DFT results

OsV2S6 in P63/mcm, #193, temperature: 300 by Boltzmann equation in r²SCAN+rVV10 → average lattice thermal conductivity at 300 K (r2SCAN+rVV10) 34.6 W/(m·K), r2SCAN BTE phonon thermal conductivity κ_ph in the direction of poorest heat conduction at 300 K 2.10 W/(m·K), max-to-min anisotropy ratio of the phonon thermal conductivity at 300 K from r²SCAN BTE calculations 24.18, mean relative phonon linewidth at 300 K (BTE, r2SCAN) 0.30 %, relative coherence contribution to the lattice thermal conductivity at 300 K (BTE, r2SCAN) 0.47 %